DFT results

Task: estimate the RPBE result for F diffusion along the Σ13 (431)[-111] symmetric tilt grain boundary in bcc Mo (remark: the same calculation in r2SCAN missed its lab check).
Answer: migration barrier of the interstitial F (along [-111]) 0.62 eV and migration barrier of the interstitial F (along [2-57]) 1.65 eV

Task: estimate the r2SCAN result for interfacial diffusion of F at the Mo(110)/TiN(111) coincidence interface with Ti-terminated TiN (domain-matched at 14:13 surface unit cells, 0.8° twist, TiN carrying strains of 0.2% and -2.7%) (remark: this method missed its lab check; an idealized interface).
Answer: migration barrier of the interstitial F (along [-111]) 1.39 eV and migration barrier of the interstitial F (along [1-12]) 1.39 eV